First-principles data

Crystal	Space group	Case	Theory	Remark	Result
CH$_3$CHC(O)CHCCC adsorbate on Ir(211)	-	-	optB88-vdW//rev-vdW-DF2	the same calculation in rev-vdW-DF2 missed its lab check	ΔE$_{form}$ with CH$_4$, H$_2$O and H$_2$ gases as the energy reference 7.00 eV
amorphous InZnO_x (In/Zn = 1/3)	-	Zn atom (neighbours O at 1.94, 1.98 and 2.04 Å; H at 1.72 Å; nearest metal Zn at 2.60 Å; 1.72 Å from the defect) at interstitial H (charge -1; as H on metal; nearest metals Zn at 1.7 Å, Zn at 1.8 Å, Zn at 2.5 Å, Zn at 2.6 Å and Zn at 3.0 Å)	DFT-r2SCAN	such values missed their lab check; a learned potential made the glass; usually not the lowest form at this charge; includes a lasting rearrangement of the glass	⁶⁷Zn quadrupolar coupling constant C_Q -14.9 MHz; EFG tensor asymmetry 0.80
InGaZnO$_4$ in the amorphous phase	-	Zn atom (bonded to 4 O at 1.91 to 2.07 Å), no defects, quench #8	DFT-r2SCAN	such values missed their lab check; a learned potential made the glass	⁶⁷Zn quadrupolar coupling constant C_Q 32.9 MHz; EFG tensor asymmetry 0.21
amidine formation on Ru(10$\bar{1}$1) via Me-amd(ad) + H$_2$O(ad) → HMe-amd(ad) + OH(ad)	-	HMe-amd: N,N'-dimethylacetamidine, Me-amd: N,N'-dimethylacetamidinate	r2SCAN+rVV10//rev-vdW-DF2	not checked against measurements	ΔE of reaction with adsorbates at infinite separation -0.41 eV
α-cristobalite SiO$_2$(101) slab with single (Q3) silanols at a coverage of 4.9 nm⁻²	-	surface O atom (bonded to Si, and to Si of the adsorbate; 0.1 Å above the adsorbate-free surface's top heavy atom) beside the adsorbed product of the step O-SiH2(NEt2)* + H → O-SiH(NEt2)* + H2 (earlier: SiH2(NEt2)2 binds at O-H and loses NEt2 as HNEt2), adsorbed at a surface density of 0.61 × 10¹⁴ per cm²	HSE06 ΔSCF on r2SCAN+rVV10 geometries	its lab check passed, but had no case like this; the product may have lower forms	O 1s XPS binding energy referred to the vacuum level of the surface before adsorption and calibrated to a single measured peak 537.75 eV; binding energy offset of the oxygen 1s photoemission peak from the substrate's own peak -0.20 eV
OH⁻-induced splitting of Si(CH$_3$)(OH)$_2$-NHSiH$_3$ (SiCN model cluster) at its Si–N bond under aqueous conditions	-	associative pathway, 3 additional explicit waters, etchant concentration 1 mol/L	ωB97M-V/C-PCM//B3LYP-D4	this method missed its lab check; the change with temperature is unreliable; ωB97M-V's Si-N barriers are far below those from measured etch rates	lg(k/s⁻¹) per bond from Eyring theory at 80 °C and c(etchant) = 1 mol/L 1.0
Ni at the Cu(111)/TiN(111) coincidence interface with N-terminated TiN	-	solute coverage 1 atom per 0.66 nm², 4:3 coincidence cell, 30° rotation, TiN strained -2.4% and -2.4%	RPBE	not checked against measurements; an idealized interface, with no sites tried inside the TiN	segregation energy at the most stable site, relative to a substitutional site in bulk Cu (negative = favorable segregation) -0.05 eV
a-InGaZnO (In:Ga:Zn = 1:2:1)	-	O atom (bonded to 1 In and 2 Ga; 3.25 Å from the defect) at interstitial H (charge +1; as a hydroxyl; nearest metals Ga at 2.4 Å, In at 2.6 Å, In at 2.7 Å, In at 2.9 Å and In at 3.0 Å)	DFT-r2SCAN	such values missed their lab check; a learned potential made the glass	C_Q(¹⁷O) 4.51 MHz; EFG tensor asymmetry 0.53
beta-silicon nitride	-	N vacancy paired with B at the Si position, charge +2, on the N site with 3 Si at 1.73 Å, atom: Si with 3 N at 1.66 Å, 2.4 Å from the defect	PBEsol ΔSCF on r2SCAN geometries	such values missed their lab check; the frozen core may make Si's shifts 10 to 20% too large	change in silicon 2p binding energy from its perfect-crystal value 1.62 eV
gas-phase dissociative ionization e⁻ + Nb(NtBu)Cl → NbCl⁺ + NtBu + 2 e⁻	-	-	r2SCAN-D4//ωB97X-D3(BJ)	not checked against measurements	thermodynamic threshold energy at 0 K 12.60 eV
hydrogenated amorphous silicon nitride (a-SiN:H, 20 at.% H, Si$_{44}$N$_{62}$H$_{26}$ supercell)	-	reaction Si-H + CH3OH → Si-OCH3 + H2 of one molecule with one Si-H bond, at the bond giving the lowest saddle point located	r2SCAN on r2SCAN+rVV10 geometries	barely checked against measurements; the glass is a bond-switching model; probably about 0.2 eV too low, to judge by coupled cluster on molecules	E$_{act}$ with respect to the molecule's most favorable state next to the bond 1.54 eV
gas-phase dissociation CF3CHFCF3⁺ → i-C3F7 + H⁺	-	parent molecule: 1,1,1,2,3,3,3-heptafluoropropane	ωB97M-V//ωB97X-D3(BJ)	not checked against measurements	dissociation energy (T = 0 K) 5.52 eV
non-polar orthorhombic (Pbcn) HfO2 with Al on 12.5% of the cation sites and compensating vacancies on 3.12% of the O sites, with the dopants filling adjacent cation planes in turn, normal to the polar phase's c axis	-	Hf$_{28}$Al$_4$O$_{62}$ cell at its equilibrium lattice parameters	HSE06 on r2SCAN+rVV10 geometries	not checked against measurements	HOMO energy relative to the polar Pca2_1 phase, anion-aligned -0.30 eV; CBM relative to the polar Pca21 phase's CBM, anion-aligned -0.34 eV
clean c-TaN(100) with a distorted structure	-	surface Ta atom (bonded to 5 N, and to F of the adsorbate; 0.5 Å below the adsorbate-free surface's top heavy atom; one of 2 alike) beside reacted CF4 (split into CF2 (on Ta) and 2 × F (on Ta)), adsorbed at a surface density of 0.65 × 10¹⁴ per cm²	RPBE ΔSCF on r2SCAN+rVV10 geometries	its lab check passed, but had no case like this; the thin slab distorts; the surface is metastable, as it has a lower form; the slab is probably too thin, so it may be 0.4 eV off; other products may be lower	binding energy offset of the tantalum 4f7/2 photoemission peak from the substrate's own peak 0.26 eV
O vacancy in an W(110)–m-HfO$_2$(010)–W(110) sandwich containing 5.6 surplus O atoms per nm²	-	in m-HfO$_2$, 9.0 Å from the outermost atomic plane of the electrode at interface 1, coordinated by 3 Hf, 9.4×10¹³ cm⁻²	DFT-HSE06	one site in one model; another charge is nearly as low	q at E$_F$ of the electrode 0.00 e; Bader charge transfer from defect to electrode, in electrons gained by the electrode 0.00; shortest distance between Hf atoms across the vacancy 3.28 angstrom
gaseous FeI(CO)⁺	-	quintet, cation of: carbonyliodoiron	ωB97X-D3(BJ)	-	Hirshfeld atomic charge of Fe 0.62 e; Hirshfeld atomic charge of I 0.07 e; total Hirshfeld charge of the carbon monoxide ligand 0.32 e; Hirshfeld spin on Fe 3.65; Hirshfeld spin on I 0.29; Hirshfeld spin density on the CO ligand 0.05
H/Ge(100)-(2×1) at one H per dimer atom	-	reaction Ge-H* + Ge2H6 → Ge-GeH2(GeH3)* + H2, surface cell area 1.28 nm², p = 10 Pa	transition-state theory on rev-vdW-DF2//r2SCAN+rVV10	not checked against measurements	base-10 logarithm of the product desorption rate constant in s⁻¹ at 250 °C 11.6
amorphous HfO$_2$ with an unpassivated surface	-	etch step CH3F(g) → CH3 (on 1 O) + F (on 1 Hf) (CH3F breaking its C-F bond), surface unit cell of 1.19 nm²	r2SCAN+rVV10	not checked against measurements; one patch of a glass that a learned potential made	forward activation barrier starting from the adsorbed reactant 1.04 eV; E$_{TS}$ relative to the separated reactants -0.02 eV; reverse barrier 1.94 eV
five-coordinate site of α-AlF$_3$(01$\bar{1}$2)	-	ligand transfer F* + AlCl(CH3)2 → CH3* + AlFCl(CH3), which hands CH3 to a top Al atom (originally bonded to 5 F), surface unit cell of 1.92 nm²	HSE06-D3(BJ)//r2SCAN+rVV10	not checked against measurements	binding energy of the reactant on the surface before reaction (negative if bound) -2.12 eV; reaction energy at infinite separation of both reactants and products 0.89 eV; energy change from the separated reactants to the products as adsorbed, desorption not included -1.80 eV; desorption energy (E$_{des}$) of the gas-phase product 2.69 eV
clean Si(001)-2x1	-	reaction SiCl2(g) → SiCl2* (addition to dangling bonds; the Si atom bridges the two sites) at the two atoms of one dimer (bare Si and bare Si), surface cell area 2.36 nm²	HSE06-D3(BJ)//r2SCAN+rVV10	not checked against measurements	energy of reaction, from isolated reactants to product -2.68 eV
ordered Hf$_{0.5}$Zr$_{0.5}$O$_2$	Pc, monoclinic	Ge at the Hf position, ordered alloy, lowest-energy configuration for each charge state	DD-r2SCAN	the supercell may bias an open shell's anisotropy; not checked against measurements	∂E^f/∂ε$_{biax}$, (001) plane, tensile ε > 0, q = +1, E$_F$ = VBM 9 meV/%; strain sensitivity of the charged-state formation energy at the VBM, q = +1, uniaxial tensile stress along [100], signed per unit tensile strain -48 meV/%
silicon-rich amorphous SiN:H containing 13 at.% hydrogen (modeled as Si$_{52}$N$_{56}$H$_{16}$)	-	one H2O molecule, static, min.-energy site, 1 cell, d(center–nearest atom) = 1.98 Å in pristine glass, min. contact d(H···H) = 1.79 Å	r2SCAN+rVV10	the glass is a bond-switching model; for the intact gas, which may also react with the glass	harmonic wavenumber ν̃ of the highest-frequency guest mode in a rigid glass matrix 3740 1/cm; 2nd highest guest harmonic frequency in the frozen-host approximation 3280 1/cm; rigid-host harmonic frequency ω of guest mode 3 (in descending order of frequency) 1590 1/cm; rigid-host harmonic frequency ω of guest mode 4 (in descending order of frequency) 840 1/cm; rigid-host harmonic frequency ω of guest mode 5 (in descending order of frequency) 550 1/cm; rigid-host harmonic frequency ω of guest mode 6 (in descending order of frequency) 450 1/cm
the aqueous oxidation of the Si-Si bond of SiH2(SiH3)-SiH3 (a cluster model of silicon) by Br2	-	3 further explicit waters, etchant at 1 mol/L, one-step oxidation	ωB97M-V/C-PCM//B3LYP-D4	this method missed its lab check; the change with temperature is unreliable; a lower path may exist	lg(k/s⁻¹) per bond from Eyring theory at 80 °C and c(etchant) = 1 mol/L -1.5
W	Im-3m	Cl trapped at a vacancy, Cl next to 9 W	DFT-r2SCAN	-	Cl Bader charge -0.78 e; Bader atomic volume of chlorine 14.5 Å³